Computed values

We ran HSE06 on the Si_{Hf}-Ti_{Hf} complex in ferroelectric orthorhombic HfO2 (charge +1, spin 1/2, about C1 symmetry, nucleus: Hf with 7 O at 2.08 to 2.25 Å, 3.64 Å from the atom with the most spin) (remark: a lower, rearranged state exists; the electron may be partly the host's own) and found that its net spin on the atom (in its Voronoi cell) is -0.001 electrons and its net d spin on the atom (in its PAW sphere) is -0.001 electrons. We ran HSE06 on r2SCAN+rVV10 geometries on Ca,W-codoped polar orthorhombic ZrO2 (Pca2₁) with 3.12% Ca and 3.12% W on the cation sites (zero pressure, single Zr30CaWO64 SQS realization, lowest switching path found with all atoms free to move independently, 32 f.u.) (remark: not checked against measurements) and found that its switching barrier is 14.7 meV per formula unit. When the aqueous cleavage of the Si-N bond of SiF3-NHSiH3 (a cluster model of silicon nitride) by acid hydrolysis with H3O⁺ (2 further explicit waters, etchant at 1 mol/L, an alternative to the lowest path found, associative path) is calculated with PBE0-D3(BJ)/SMD//B3LYP-D4 (remark: this method missed its lab check; ωB97M-V's Si-N barriers are far below those from measured etch rates), the Gibbs energy barrier at 25 °C (largest rise from the reactants or any minimum reached first) is 53.1 kJ/mol. We ran HSE06 on r2SCAN geometries on an O atom (bonded to 1 In and 3 Ga; 3.13 Å from the defect) at an O vacancy (charge 0; the missing O was bonded to 3 In and 1 Ga; nearest metals Ga at 1.8 Å, In at 2.0 Å, In at 2.0 Å, In at 2.8 Å and In at 3.6 Å) in amorphous ternary oxide containing indium and gallium in a mole ratio of 1 to 2 (remark: such values missed their lab check; a learned potential made the glass; the sign means little, as η is near 1) and found that its quadrupole coupling C_Q of ¹⁷O is 4.03 MHz. When InP (space group F-43m) doped with 6.1×10²⁰ cm⁻³ Tl occupying 3.12% of the In sublattice (ordered neutral dopants, r2SCAN+rVV10 lattice parameters of the pristine host, spin-orbit coupling neglected) is calculated with LAK on r2SCAN geometries (remark: not checked against measurements), the shift of the valence band edge on doping (aligned at the host's cores) is 0.016 eV, the spectral weight kept by the valence band edge is 100 %, the share of the valence band edge on Tl is 1.0 %, the shift of the conduction band edge on doping (aligned at the host's cores) is -0.068 eV, the spectral weight kept by the conduction band edge is 95 % and the share of the conduction band edge on Tl is 5.4 %. When an O atom (neighbours In at 2.13 Å (which has 5 O), In at 2.16 Å (5 O), In at 2.29 Å (6 O), In at 2.49 Å (6 O); 3.67 Å from the defect) at an O vacancy holding one H (charge +1; as H on metal; the missing O was bonded to 3 In; nearest metals In at 2.1 Å, In at 2.2 Å, In at 2.9 Å, In at 3.7 Å and In at 3.7 Å) in amorphous In-Ga-Zn oxide (In:Ga:Zn = 4:1:1) is calculated with LAK on r2SCAN geometries (remark: such values missed their lab check; a learned potential made the glass), the quadrupole coupling C_Q of ¹⁷O is -1.86 MHz and the field-gradient asymmetry η is 0.19. We ran r2SCAN ΔSCF on r2SCAN+rVV10 geometries on a C atom (in CH3AlClO3; bonded to 2 H, O and Al) of the adsorbed product of the step O-AlMeCl* + O3 → O-AlCl(CH2-OOOH)* (earlier: AlMe2Cl monomer binds at O-H and loses Me as CH4) on OH-terminated α-cristobalite SiO2(101) bearing 4.9 single Si–OH groups per square nanometer (surface coverage 0.61 nm⁻²) (remark: not checked against measurements; the product may have lower forms) and found that its core-level C 1s binding-energy shift (relative to C bonded to 3 H and Al in gaseous AlMe2Cl) is 1.13 eV, its initial-state part of the C 1s shift (relative to C bonded to 3 H and Al in gaseous AlMe2Cl) is 1.90 eV and its final-state (screening) part of the C 1s shift (relative to C bonded to 3 H and Al in gaseous AlMe2Cl) is -0.77 eV. We ran r2SCAN+rVV10 on atomic N adsorbed on hydroxylated monoclinic ZrO2(-111), with 2.3 terminal OH, 2.3 bridging OH and 2.3 H2O per nm² (coverage of 0.75 nm⁻²) (remark: at best metastable, as a reacted form is lower in r2SCAN+rVV10; a bond of the surface opens) and found that its shortest bond from adsorbate N to surface Zr is 2.15 Å, its shortest bond from adsorbate N to surface O is 1.32 Å and its shortest hydrogen bond (O-H···N, from the surface's H to the acceptor) is 2.26 Å.